Simulation summary

W(110) (clean surface), reaction C5H15N2Si* → CH3* + C4H12N2Si* at a full inhibitor layer of tris(dimethylamino)(methyl)silane (bound by SiMe(NMe2)3 → SiC5H15N2* + C2H6N*; 1.3 per nm²), 1.48 nm² supercell by transition-state theory on optB88-vdW//r²SCAN+rVV10 (remark: r2SCAN+rVV10 missed its lab check on layers' densities and losses; a higher saddle may lie on the way; faster ways of decomposing weren't searched; the product can fall back, so it assumes a further step that takes 1 s; the products may lie far above their lowest places; with estimated vibrations) -> log10 of the net rate per site in s⁻¹, ignoring competing reactions (150 °C) -12.3, log10 of the net rate per site in s⁻¹, ignoring competing reactions (250 °C) -10.0, log10 of the net rate per site in s⁻¹, ignoring competing reactions (350 °C) -8.5, log10 of the net rate per site in s⁻¹, ignoring competing reactions (450 °C) -7.4
Cu(111) (clean surface), reaction HfCp(NMe2)3 → C11H22HfN3* + H* (by C-H scission; HfCp(NMe2)3 = (cyclopentadienyl)tris(dimethylamido)hafnium) at a full inhibitor layer of (dimethylamino)dimethyl(octyl)silane (bound by SiMe2(nOct)(NMe2) → SiC12H28N* + ½ H2; 1.3 per nm²), 1.48 nm² slab cell, gas phase at 10 Pa by transition-state theory on r²SCAN+rVV10 (remark: not checked against measurements; a product has no bond to the surface, and might desorb; assumes that the H is carried off; the inhibitors move aside, over an unknown barrier; with estimated vibrations) -> log10 of the net rate per site in s⁻¹, ignoring competing reactions (150 °C) -9.5, log10 of the net rate per site in s⁻¹, ignoring competing reactions (250 °C) -8.2, log10 of the net rate per site in s⁻¹, ignoring competing reactions (350 °C) -7.3
amorphous Al2O3 with 7.2 OH/nm², reaction O-H* + MoCl5 → O-MoCl4* + HCl at a full inhibitor layer of benzoic acid (bound by PhCOOH + OH* → C7H5O2* + H2O; 4.5 per nm²), 1.11 nm² slab cell, gas phase at 10 Pa by transition-state theory on r²SCAN+rVV10 (remark: not checked against measurements; from a constrained structure, not a true saddle; one patch of a glass that a learned potential made; the final products' energy is unknown; the slab has a lower form; with estimated vibrations) -> log10 of the net rate per site in s⁻¹, ignoring competing reactions (250 °C) -42.2, log10 of the net rate per site in s⁻¹, ignoring competing reactions (400 °C) -33.3, log10 of the net rate per site in s⁻¹, ignoring competing reactions (550 °C) -27.7
H-terminated Si0.5Ge0.5(100)-(2×1) (one H per dimer atom), reaction Si-H* + MoF6 → Si-MoF5* + HF, 1.22 nm² slab cell, gas phase at 10 Pa by transition-state theory on HSE06-D3(BJ)//r²SCAN+rVV10 (remark: r2SCAN+rVV10 missed its lab check on sticking probabilities; a higher saddle may lie on the way; a structure isn't fully relaxed; an electron probably moves on adsorption; its electronic state is in doubt; one random arrangement of the alloy; with estimated vibrations) -> log10 of the net rate per site in s⁻¹, ignoring competing reactions (150 °C) -0.5, log10 of the net rate per site in s⁻¹, ignoring competing reactions (250 °C) -0.1, log10 of the net rate per site in s⁻¹, ignoring competing reactions (350 °C) 0.1, log10 of the net rate per site in s⁻¹, ignoring competing reactions (450 °C) 0.3